Task: estimate the r2SCAN result for interstitial O in amorphous In-Ga-Zn-O with an In:Ga:Zn atomic ratio of 3:1:1 (at a site where it rests at charge 0 as a peroxide ion, with O bonded to Zn at 2.01 Å, Zn at 2.01 Å, Zn at 2.09 Å, and O bonded to Zn at 1.95 Å, In at 2.42 Å, Zn at 2.46 Å) (remark: a learned potential made the glass; not checked against measurements, and a related check on crystals missed; the RPA puts such levels lower in energy; one site in one model).
Answer: transition level ε(0/-2) measured down from the CBM 0.68 eV

Task: estimate the RPBE//rev-vdW-DF2 result for formation of adsorbed HCl from NiCl* and H*, leaving Ni*, on Al/Ni-terminated NiAl(110) (remark: this method puts whole depositions too far uphill).
Answer: reaction energy relative to isolated adsorbed species, without coadsorbate interactions 1.26 eV

Task: estimate the HSE06-D3(BJ)//r²SCAN+rVV10 result for tricarbonyl(trimethylenemethane)ruthenium adsorbed on a full inhibitor layer of bis(dimethylamino)dimethylsilane (bound by SiMe2(NMe2)2 + H* → SiC4H12N* + C2H7N; 1.8 per nm²) on amorphous Al2O3 with 7.2 OH per nm² (1.11 nm² cell) (remark: not checked against measurements; one patch of a glass that a learned potential made; the slab has a lower form).
Answer: energy change on adsorption of the intact molecule (negative if bound) -0.57 eV

Task: estimate the scalar-relativistic ωB97M-V result for the isolated neutral Sn–Hf diatomic system (pair energy minus the sum of the isolated-atom energies, lowest state found) (remark: not checked against measurements; lacks spin-orbit coupling, which matters here).
Answer: potential energy of interaction with the atoms 1.8 Å apart 8.954 eV, potential energy of interaction with the atoms 2 Å apart 2.619 eV, potential energy of interaction with the atoms 2.2 Å apart -0.241 eV and potential energy of interaction with the atoms 2.4 Å apart -1.345 eV

Task: estimate the ωB97M-V//ωB97X-D3(BJ) result for electron ionization of gaseous BCl2(OH2) with neutral loss of BCl2 to leave H2O⁺ and 2 free electrons (remark: not checked against measurements).
Answer: 0 K thermochemical threshold energy 12.80 eV

Task: estimate the r²SCAN+rVV10//rev-vdW-DF2 result for splitting of CHC(CH)O* into co-products CHCO* and CH* on the (10-15) face of ruthenium (remark: not checked against measurements).
Answer: reaction energy relative to isolated adsorbed species, without coadsorbate interactions -0.62 eV

Task: estimate the ωB97M-V//ωB97X-D3(BJ) result for the gas-phase dissociation InMeF2⁻ → InMeF⁻ + F (remark: not checked against measurements).
Answer: D(0 K) 4.27 eV

Task: estimate the r²SCAN+rVV10 result for the reaction Si-O + HF → Si-F + H-O of one molecule with one Si-O bond in amorphous Si4O5N2 (at one 1.59 Å bond picked as typical, with the attacked Si bonded to 4 O, and the leaving O to 2 Si at an angle of 128° to the bond, with the molecule beside it, before it reacts) (remark: a learned potential made the glass).
Answer: d(Si–O) between the attacked and leaving atoms 1.60 Å, Si–F_mol distance at the attacked Si 3.05 Å, F(molecule)–H(transferred) distance 0.95 Å and distance between the leaving-group oxygen and the transferring hydrogen 2.64 Å

Task: estimate the a mean-field microkinetic model on RPBE//rev-vdW-DF2 (worse than guessing on published processes) result for thermal ALD of IrAl on Al/Ir-terminated IrAl(110) from Ir(acac)(CO)2, then Al(C2H5)3 (doses: 10 Pa for 2 s then 100 Pa for 10 s, with 5 s purges, acac: acetylacetonate) (remark: this model missed its lab check; growth from the precursor alone may be false; the model has no sink for the precursor's carbon, so any that stays limits growth; no growth of IrAl, with solid Al2O3 favoured; that may be false, as this functional puts deposition too far uphill).
Answer: net growth per cycle (GPC) of Al at 400 °C 0.00 atoms/nm² and net growth per cycle (GPC) of Ir at 400 °C 0.00 atoms/nm²

Q: What does optB88-vdW//rev-vdW-DF2 give for the Rh2Si (010) surface (Pnma) (axes: 5.5 × 3.9 × 7.4 Å) (remark: not checked against measurements)?
A: The specific surface energy is 2.12 J m-2.

Q: What does ωB97X-D3(BJ) give for gaseous PHEt (name: ethylhydridophosphorus)?
A: The zero-point vibrational energy is 2.005 eV.

Q: What does rev-vdW-DF2 give for carbon adatom on the (111) surface of molybdenum?
A: The minimum adsorbate–surface C–Mo distance is 2.08 Å.

Q: What does PBE0-D3(BJ)//ωB97X-D3(BJ) give for the initial complex formed between ScCl3 and H2O2 in the gas phase before protolytic cleavage to Sc(OOH)Cl2 and HCl (singlet state) (remark: not checked against measurements)?
A: The ΔH_298 with respect to the isolated reactants is -111.2 kJ/mol.

Q: What does HSE06 (relaxed in HSE06) give for O interstitial in amorphous In-Zn-O (In:Zn = 5:1) (at a site where it rests at charge 0 as a peroxide ion, with O bonded to In at 2.31 Å, In at 2.36 Å, In at 2.42 Å, and O bonded to Zn at 2.06 Å, In at 2.20 Å, In at 2.39 Å, Fermi level at the conduction band minimum, against ½O2) (remark: a learned potential made the glass; not checked against measurements, and a related check on crystals missed; one site in one model; a lower form of another sort isn't counted)?
A: The formation energy of the defect in the -1 charge state is 0.72 eV.

Q: What does B2GP-PLYP-D3(BJ)//ωB97X-D3(BJ) give for the gas-phase DEA reaction SiH2(PH3) + e⁻ → SiH(PH3) + H⁻ (remark: not checked against measurements)?
A: The 0 K thermochemical threshold energy is 2.61 eV.

Task: estimate the r2SCAN result for a substitutional F impurity at the Al site in RuAl (Pm-3m).
Answer: Ω_rel (supercell size: 216 sites) -0.9 Å³, nearest defect atom–Ru distance 2.23 Å, F defect-atom offset from the site center, Δr 0.59 Å and net atomic charge of the F defect atom from Bader analysis -0.68 e

Task: estimate the B3LYP-D4/C-PCM result for TS2 for NH3-assisted Si–O hydrolysis of Si(OSiH3)(OH)2-OSiH3 (SiO2 cluster model) in water (3 further explicit waters, etchant at 1 mol/L, associative path; at this point: Si-O breaks).
Answer: Si–O_LG distance (LG: leaving group) 2.341 Å and imaginary frequency (absolute value) 198 cm^-1

Q: What does r²SCAN-D4/SMD//B3LYP-D4 give for F⁻-assisted hydrolysis of the Si–N bond in the silicon nitride cluster model SiF3-NHSiH3 in aqueous solution (associative pathway, 3 additional explicit waters, etchant concentration 1 mol/L) (remark: this method missed its lab check)?
A: The G_rel of the product complex (25 °C, reference: infinitely separated reactants) is -45.6 kJ/mol.

Task: estimate the r2SCAN result for diamond-cubic Ge (Fd-3m) with 3.12% of its atoms replaced by As (1.4×10²¹ cm⁻³) (periodic array of neutral dopants, at the undoped r2SCAN lattice, conduction band edge taken at L) (remark: the same calculation in HSE06 missed its lab check).
Answer: spin–orbit coupling (SOC) correction to the optical mass for rigid-band filling of the pure host to the same electron density 0.0 %

Task: estimate the r²SCAN ΔSCF on r²SCAN+rVV10 geometries result for a C atom (bonded to 3 H and Si; one of 2 alike) of intact adsorbed SiMe2(NMe2)2 on amorphous HfO2 surface at a coverage of 6.7 OH per nm² (coverage = 0.84/nm2) (remark: its lab check passed, but had no case like this; one small patch, and a learned potential made the glass).
Answer: C 1s core ionization energy (relative to the vacuum level of the surface with no adsorbate, calibrated using one experimental peak) 288.66 eV

Task: estimate the DD-PBE0 result for N on O's site in amorphous In-Ga oxide (In:Ga = 1:1) (mean over sites) (remark: a learned potential made the glass; not checked against measurements, and a related check on crystals missed; a single hole may be bound too weakly).
Answer: transition level ε(+1/0) measured down from the CBM 1.04 eV, transition level ε(0/-1) measured down from the CBM 1.22 eV, transition level ε(+1/0) measured from the VBM 2.56 eV and transition level ε(0/-1) measured from the VBM 2.37 eV

Task: estimate the PBE0-D3(BJ) result for the gas-phase reaction Si(OMe)4 + H2O → Si(OH)(OMe)3 + MeOH.
Answer: transition-state imaginary wavenumber (magnitude) 835 cm^-1, d(O-H) of the breaking bond in the transition state 1.289 Å, d(Si-O) of the breaking bond in the transition state 1.837 Å, TS O-H bond distance (bond being made) 1.128 Å and TS Si-O bond distance (bond being made) 1.877 Å

Q: What does HSE06 on r²SCAN geometries give for an O atom (bonded to 2 In, 1 Ga and 1 Zn; to 2 In and 1 Ga without the defect; 3.93 Å from the defect) at interstitial H (charge +1; as a hydroxyl; nearest metals Zn at 2.3 Å, Zn at 2.5 Å, Zn at 2.5 Å, In at 2.6 Å and In at 2.7 Å) in a-InGaZnO (In:Ga:Zn = 3:1:2) (remark: such values missed their lab check; a learned potential made the glass)?
A: The ¹⁷O quadrupolar coupling constant C_Q is 3.59 MHz.

Task: estimate the LAK on r²SCAN geometries result for a Zn atom (bonded to 4 O at 1.95 to 2.06 Å) in a-InGaZnO (In:Ga:Zn = 5:1:6) (no defects, quench #3) (remark: such values missed their lab check; a learned potential made the glass).
Answer: ⁶⁷Zn C_Q -19.2 MHz

Task: estimate the ωB97M-V/SMD//B3LYP-D4 result for the aqueous-phase reaction of Ta(O)(OH)2(OTa(O)(OH)2) with H2O to give two molecules of Ta(O)(OH)3 (undissociated species, c = 1 mol/L, pure H2O as implicit solvent only) (remark: checked against only a few measurements).
Answer: change in Gibbs energy on reaction at 25 °C 5.1 kJ/mol and electronic reaction energy 28.0 kJ/mol

Q: What does ωB97M-V/SMD//B3LYP-D4 with no outer waters give for the aqueous conversion of [Fe(C2H3O2)(H2O)5]²⁺ (octahedral, sextet, ligand bound by 1 carboxyl O) to [Fe(C2H3O2)(H2O)4]²⁺ (octahedral, sextet, ligand bound by 2 carboxyl O) (balanced by liquid water; ligand, in any protonation state: acetate) (remark: not checked against measurements)?
A: The standard Gibbs energy change (ΔG°, 25 °C) is 9.3 kJ/mol.

Q: What does PBEsol ΔSCF on r²SCAN geometries give for an Al atom (bonded to 6 O at 1.87 to 2.19 Å; 3.9 Å into the amorphous Al2O3 from the electrode's outer plane) in a stack of TiN(001)/a-Al2O3/TiN(001) stack (remark: atoms' shifts narrowly missed their lab check; one small model of the interface; the stack has a lower, rebuilt form; the shift's zero is unsure by a few tenths of an eV; the frozen core made Al's shifts 12% off in test molecules)?
A: The Al 2p BE shift (reference: mean peak position in amorphous Al2O3, 3–5.5 Å from the metal) is 0.04 eV, the initial-state contribution to the Al 2p core-level shift relative to the mean line in the amorphous Al2O3 at 3 to 5.5 Å from the metal is 0.08 eV and the final-state part of the Al 2p CLS (vs. a-Al2O3 mean, 3–5.5 Å from the metal) is -0.04 eV.

Task: estimate the RPBE ΔSCF on r²SCAN+rVV10 geometries result for an F atom (bonded to Si of the surface) of reacted BF3 (split into BF2 (on Co) and F (on Si)) on clean CoSi2(111) surface with Si–Co–Si trilayer termination (coverage = 0.91/nm2) (remark: not checked against measurements; other products may be lower).
Answer: F 1s CLS vs. B-bonded F in gas-phase BF3 (WF of the adsorbate-free surface added) -5.04 eV

Q: What does r²SCAN+rVV10//PBE0-D3(BJ) give for the gas-phase reaction CH2CCHC(CH2)OH → CH2C(OH)CHCCH + H (remark: not checked against measurements)?
A: The reaction enthalpy at 298 K is 331.6 kJ/mol.

Q: What does r2SCAN give for an O atom (of a hydroxyl; neighbours Zn at 1.98 Å (which has 4 O), In at 2.06 Å (5 O); H at 0.985 Å; 0.99 Å from the defect) at interstitial H (charge +1; as a hydroxyl; nearest metals Zn at 2.3 Å, Ga at 2.5 Å, Zn at 2.5 Å, In at 2.6 Å and Zn at 2.9 Å) in a-InGaZnO (In:Ga:Zn = 1:1:4) (remark: such values missed their lab check; a learned potential made the glass; includes a lasting rearrangement of the glass; the sign means little, as η is near 1)?
A: The ¹⁷O quadrupolar coupling constant C_Q is -4.87 MHz and the EFG asymmetry parameter η is 0.90.

Task: estimate the scalar-relativistic r²SCAN result for the isolated neutral Be–Zn diatomic system (lowest electronic state found, head-on collision, vs. center-of-mass energy) (remark: not checked against measurements).
Answer: closest-approach distance at 1 eV 1.873 Å, closest-approach distance at 3 eV 1.580 Å, closest-approach distance at 10 eV 1.246 Å, closest-approach distance at 30 eV 0.942 Å, closest-approach distance at 100 eV 0.680 Å and closest-approach distance at 300 eV 0.4835 Å

Task: estimate the RPBE at r²SCAN's lattice result for the As–H complex (As_Si–H_i) in α-quartz SiO2 (charge 0, C1 symmetry, local vibrational mode: the 2nd highest of 4, in a phonon gap) (remark: its lab check passed, but had no case like this).
Answer: wave number within the harmonic approximation 1001 cm^-1